ordered Sn0.125Si0.375Ge0.5 in C2, substitutional Sb on the Si site (SbSi) (site 3 of 3), 1 in every 12 substituted | LAK (remark: doubtful: it includes the strain energy of another functional's geometry) | substitution energy 1.02 eV
S in P3121, Br substituting for S, 1 in 27 | SevenNet-0 (machine-learned potential) | substitution energy 0.29 eV
Cs2NaInF6 double perovskite, substitutional K on the Na site (KNa), 1 in every 4 substituted | SevenNet-0 (machine-learned potential) | substitution energy 0.04 eV
Cu2HgSiSe4 in I-4, Ga substituting for Si, 1 in 4 | SevenNet-l3i5 (machine-learned potential) | substitution energy -0.47 eV
Sn3S2Se4 in P-3m1, I substituting for Se (site 1 of 2), 1 in 16 | PET-OMAD-S+D3(BJ) (machine-learned potential) (remark: doubtful: it relaxed to a cell whose proportions differ from the given one's by over 8%) | substitution energy -0.60 eV
Ge2Si3 in C2/m, Sb substituting for Ge (next to 4 Ge), 1 in 12 | r2SCAN+rVV10 (remark: doubtful: it includes the strain energy of another functional's geometry) | substitution energy 1.19 eV
ordered Hf1.5Zr0.5NbN3 in P3m1, substitutional P on the N site (PN) (site 2 of 6), 1 in every 18 substituted | MACE-MPA-0 (machine-learned potential) | substitution energy 1.89 eV
IrCuAl2 in P63mc, substitutional Au on the Ir site (AuIr), 1 in every 8 substituted | SevenNet-l3i5 (machine-learned potential) | substitution energy 0.96 eV
HfGeO4 in I41/a, In substituting for Ge, 1 in 4 | LDA (remark: doubtful: it includes the strain energy of another functional's geometry) | substitution energy 2.77 eV
ordered Si0.5Ge0.375Sn0.125 in R3m, substitutional Ga on the Sn site (GaSn), 1 in every 4 substituted | PET-OMAD-S (machine-learned potential) | substitution energy -0.29 eV
α-Si3N4 in P31c, O substituting for N (site 1 of 4), 1 in 16 | PBE+D3(BJ) (remark: doubtful: it includes the strain energy of another functional's geometry) | substitution energy 0.92 eV
In5Al2P7 in Cm, substitutional Hg on the Al site (HgAl) (site 1 of 2), 1 in every 6 substituted | SevenNet-l3i5+D3(BJ) (machine-learned potential) | substitution energy 1.50 eV
Hf2CuZnSi4 in P-4m2, substitutional Ga on the Zn site (GaZn), 1 in every 4 substituted | MACE-MPA-0 (machine-learned potential) | substitution energy 0.06 eV
ordered MgS0.75Te0.25 in Pm, substitutional Sb on the Te site (SbTe) (site 2 of 2), 1 in every 4 substituted | GGA-PBEsol | substitution energy 2.07 eV
ordered GaTe0.5Se0.5 in P63mc, substitutional Zn on the Ga site (ZnGa) (next to 1 Ga and 3 Te), 1 in every 16 substituted | PBE+D3(BJ) (remark: doubtful) | substitution energy 0.63 eV
Ti2TaVSi4 in Pmm2, Pb substituting for V, 1 in 4 | r²SCAN | substitution energy 3.05 eV
HfSn4S7Se3 in P1, substitutional As on the Se site (AsSe) (site 1 of 3), 1 in every 6 substituted | GGA-PBE (remark: doubtful: it includes the strain energy of another functional's geometry) | substitution energy 1.48 eV
PtNiCuAl3 in R3m, substitutional Sn on the Al site (SnAl) (next to 3 Al, 3 Cu, 3 Ni and 1 Pt), 1 in every 12 substituted | r²SCAN | substitution energy 0.38 eV
CdTiCl6, substitutional Hf on the Ti site (HfTi) in a sheet, 1 in every 4 substituted | GGA-PBE | substitution energy -1.50 eV
WSiC2 in P63mc, substitutional Bi on the Si site (BiSi), 1 in every 8 substituted | GGA-PBE | substitution energy 3.74 eV
KFeTe2 in C2/c, Co substituting for Fe, under +3% of biaxial strain in the (010) plane, 1 in 8 | MACE-MPA-0 (machine-learned potential) | substitution energy 0.13 eV
ordered Hf0.25Zr0.5Ti0.25O2 in Fmm2, substitutional N on the O site (NO) (4-fold site), 1 in every 16 substituted | r²SCAN | substitution energy 5.46 eV
TiMoSe4 in P-6m2, substitutional S on the Se site (SSe) (next to 3 Mo), 1 in every 16 substituted | PET-MAD-S 1.6 (machine-learned potential) (remark: doubtful: it includes the strain energy of another functional's geometry) | substitution energy -0.28 eV
selenium in P3121, substitutional Bi impurity (BiSe), 1 in every 27 substituted | r2SCAN+D3(BJ) (remark: doubtful: it includes the strain energy of another functional's geometry) | substitution energy 0.06 eV
β-TaNO in P21/c, P substituting for O, 1 in 8 | SCAN (remark: doubtful: it includes the strain energy of another functional's geometry) | substitution energy 8.10 eV
chalcopyrite copper indium diselenide, substitutional Cd on the In site (CdIn), 1 in every 8 substituted | GGA-PBEsol | substitution energy 0.25 eV
LuAu2In in Fm-3m, Zn substituting for Au, 1 in 16 | PET-OMat-S (machine-learned potential) | substitution energy 0.89 eV
CaC2-II in C2/c, P substituting for C, 1 in 16 | RPBE (remark: doubtful: it includes the strain energy of another functional's geometry) | substitution energy 1.32 eV
TaOs2Al in Fm-3m, substitutional Zn on the Al site (ZnAl), 1 in every 8 substituted | MACE-MPA-0 (machine-learned potential) | substitution energy 1.58 eV
Cu3TeS3Cl in R3m, substitutional Se on the Cl site (SeCl), 1 in every 4 substituted | r²SCAN | substitution energy 1.70 eV
Ta2NbSi6 in C222, substitutional vanadium on the Nb site, 1 in every 4 substituted | GGA-PBEsol (remark: doubtful: it includes the strain energy of another functional's geometry) | substitution energy 0.40 eV
Al6As5Sb in P3m1, Sn substituting for As (site 2 of 5), 1 in 20 | GGA-PBE (remark: doubtful) | substitution energy 1.97 eV